First-principles data

Q: What does vdW-DF-cx give for Nb3Mn5Co3Al (P3m1)?
A: The density of states N(E) averaged over approximately EF ± 0.4 eV is 1.212 states/eV per atom.

Task: estimate the r2SCAN result for In5Ga2As2Sb5 (R3m).
Answer: density of states N(E) averaged over approximately EF ± 0.4 eV 0.053 states/eV per atom

Task: estimate the r2SCAN+D3(BJ) result for AgI4 (C2/m).
Answer: mean bond length between the I site and its 2 nearest neighbours 2.853 angstrom

Q: What does PET-MAD-S 1.6+D3(BJ) (machine-learned potential) give for Cd6S2SeTe3 (P3m1) (-2.4% biaxial strain in the (10-10) plane)?
A: The atomic volume is 29.4 Å3/atom.

Task: estimate the PET-MAD-S 1.6+D3(BJ) (machine-learned potential) result for methane (CH4) (I-43m).
Answer: atomic volume 9.3 Å3/atom

Q: What does r2SCAN+D3(BJ) give for TiHfZrTaSe8 (Cm)?
A: The shortest Hf nearest-neighbour distance is 2.608 angstrom and the maximum first-shell Hf–neighbour separation r_max is 2.690 angstrom.

Q: What does PBEsol give for In6O3N2 (C2/m)?
A: The frequency of the lowest Γ-point optical mode (negative values denote imaginary frequencies) is -259.5 cm⁻¹.

Task: estimate the PET-OMat-S (machine-learned potential) result for KTiSe2 (C2/c).
Answer: formation energy from the elements -1.19 eV per atom

Q: What does DD-r2SCANH give for LiCN (Pnma)?
A: The calculated E_gap is 10.41 eV.

Q: What does SevenNet-l3i5 (machine-learned potential) give for ordered In0.5Sc0.5N (P-6m2)?
A: The relative energy taking the P-3m1 atomic ordering with 50% unlike-species pairs as zero is 29.49 meV/atom.

Task: estimate the PBEsol result for Ag4Ge2S4TeSe (Cm).
Answer: electron effective mass m* 0.07 mₑ

Q: What does PBEsol give for Ti2Co3Cu (R-3m)?
A: The bulk modulus is 193 GPa.

Task: estimate the HSE12s result for W8Re (I4/mmm).
Answer: density of states N(E) averaged over approximately EF ± 0.2 eV 0.442 states/eV per atom

Task: estimate the PBEsol result for ordered AgSn0.5Si0.5Te2 (P1).
Answer: atomic volume 29.9 Å3/atom

Q: What does LDA give for ordered Ba0.5Sr0.5AgP (P-3m1) (remark: without LO-TO splitting)?
A: The highest-frequency Γ mode without LO–TO splitting is 267 cm⁻¹.

Task: estimate the MACE-MPA-0+D3(BJ) (machine-learned potential) result for YLuCu2Te4 (P2/m).
Answer: atomic volume 26.3 Å3/atom

Q: What does PBEsol give for CoPd3Au2Sn8 (Pm)?
A: The formation energy from the elements is -0.35 eV per atom.

Q: What does r2SCAN+rVV10 give for InAl3STe5 (Cm) (at 4.5 GPa)?
A: The a is 19.24 angstrom, the b lattice parameter is 4.019 angstrom, the c-axis length is 6.915 angstrom, the calculated density is 5.429 g cm⁻³, the mean nearest-neighbour distance is 2.525 angstrom and the shortest In nearest-neighbour distance is 2.765 angstrom.

Task: estimate the PBEsol result for Cs2SnPbSe6 (P1) (-2% biaxial strain in the (001) plane).
Answer: strain energy 1.737 meV/atom and mean in-plane normal stress in the tension-positive convention -0.374 GPa

Q: What does r2SCAN give for MgGa2SSe3 (P1)?
A: The atomic volume is 24.7 Å3/atom.

Q: What does MACE-MPA-0 (machine-learned potential) give for InPbIO6 (P312)?
A: The formation energy from the elements is -1.09 eV per atom.

Task: estimate the HSE06 result for ordered Mg0.25Zn0.75S0.5Se0.5 (Pmm2).
Answer: θD^el 304.8 K

Q: What does PET-OMat-S (machine-learned potential) give for PtCu3 (Pmm2) (-1% uniaxial strain along [010])?
A: The strain energy is 0.825 meV/atom and the axial stress under uniaxial loading (tensile positive) is -2.038 GPa.

Task: estimate the HSE06 result for HfZrSnTe6 (P3m1) (+0.8% biaxial strain in the (11-20) plane).
Answer: calculated E_gap 0.00 eV